When Ba1 Ca1 S2 (Fd-3m) is calculated with r²SCAN, the net magnetic moment is 0.00 μB/atom.